Calculated properties

formula; symmetry; functional; E_f [eV per atom]
Hg₉Te; P2₁; PBEsol; 0.00